With GGA-PBE, we obtain for CoRuAl$_2$ (P4/mmm) (2:2 superlattice) a density of states within about 0.4 eV of the Fermi energy of 0.579 states/eV per atom.